Calculated properties

Q: What does r2SCAN+U give for Ba2Mn(PO4)2 (P21/c)?
A: The electron density of states mass is 0.51 m_e, the effective density of conduction states at 300 K is 9e+18 per cm³, the distance to the next conduction band of its spin is 0.38 eV, the hole density of states mass is 14 m_e, the effective density of valence states at 300 K is 1.4e+21 per cm³ and the distance to the next valence band of its spin is 0.00 eV.

Task: estimate the r²SCAN result for KCuZrSe3 (Cmcm, orthorhombic).
Answer: electron density of states mass 1.9 m_e, effective density of conduction states at 300 K 6.8e+19 per cm³, distance to the next conduction band 0.00 eV, hole mass 0.48 m_e, hole density of states mass 0.91 m_e and effective density of valence states at 300 K 2.2e+19 per cm³

Q: What does r²SCAN give for BaSrSnO4 (Cmcm, orthorhombic)?
A: The electron density of states mass is 0.38 m_e, the effective density of conduction states at 300 K is 5.9e+18 per cm³, the distance to the next conduction band is 1.53 eV, the hole mass is 2.2 m_e, the hole density of states mass is 5.0 m_e and the effective density of valence states at 300 K is 2.8e+20 per cm³.

Q: What does r2SCAN+rVV10 give for C9H14ClNO6 (C2/c, monoclinic)?
A: The electron density of states mass is 8.8 m_e, the effective density of conduction states at 300 K is 6.6e+20 per cm³, the distance to the next conduction band is 0.00 eV, the hole mass is 15 m_e, the hole density of states mass is 17 m_e and the effective density of valence states at 300 K is 1.7e+21 per cm³.

Q: What does r2SCAN+rVV10 give for Rb3KS2 (P-4m2, tetragonal)?
A: The electron density of states mass is 0.36 m_e, the effective density of conduction states at 300 K is 5.4e+18 per cm³, the distance to the next conduction band is 0.88 eV, the hole mass is 4.8 m_e, the hole density of states mass is 5.3 m_e and the effective density of valence states at 300 K is 3.1e+20 per cm³.

Q: What does r²SCAN give for LiPTeO5 (P-1, triclinic)?
A: The electron density of states mass is 3.5 m_e, the effective density of conduction states at 300 K is 1.6e+20 per cm³, the distance to the next conduction band is 0.36 eV, the hole mass is 1.8 m_e, the hole density of states mass is 2.2 m_e and the effective density of valence states at 300 K is 8.2e+19 per cm³.

Task: estimate the r2SCAN+rVV10 result for Ag3TaBr2Cl6 (C2/m).
Answer: electron density of states mass 4.7 m_e, effective density of conduction states at 300 K 2.5e+20 per cm³, distance to the next conduction band 0.04 eV, hole mass 1.1 m_e, hole density of states mass 2.7 m_e and effective density of valence states at 300 K 1.1e+20 per cm³

Q: What does r2SCAN+rVV10 give for K7O2I2Cl (I4/mmm)?
A: The electron density of states mass is 0.40 m_e, the effective density of conduction states at 300 K is 6.5e+18 per cm³, the distance to the next conduction band is 0.78 eV, the hole mass is 2.0 m_e, the hole density of states mass is 5.3 m_e and the effective density of valence states at 300 K is 3.1e+20 per cm³.

Task: estimate the r²SCAN result for K3Yb(SO4)3 (Cc, monoclinic).
Answer: electron density of states mass 15 m_e, effective density of conduction states at 300 K 1.4e+21 per cm³, distance to the next conduction band of its spin 0.00 eV, hole mass 36 m_e, hole density of states mass 11 m_e and effective density of valence states at 300 K 8.9e+20 per cm³

Task: estimate the r²SCAN result for Pb4CdF10 (R-3m, rhombohedral).
Answer: electron density of states mass 1.7 m_e, effective density of conduction states at 300 K 5.7e+19 per cm³, distance to the next conduction band 1.16 eV, hole mass 6.7 m_e, hole density of states mass 18 m_e and effective density of valence states at 300 K 1.9e+21 per cm³

Task: estimate the r2SCAN+rVV10 result for PaTl3Po4 (Cmmm, orthorhombic).
Answer: electron density of states mass 8.0 m_e, effective density of conduction states at 300 K 5.7e+20 per cm³, distance to the next conduction band 0.03 eV, hole mass 0.48 m_e, hole density of states mass 0.74 m_e and effective density of valence states at 300 K 1.6e+19 per cm³

Task: estimate the r²SCAN result for orthorhombic Cu8SiSe6.
Answer: electron density of states mass 0.17 m_e, effective density of conduction states at 300 K 1.8e+18 per cm³, distance to the next conduction band 0.75 eV, hole mass 1.0 m_e, hole density of states mass 1.5 m_e and effective density of valence states at 300 K 4.7e+19 per cm³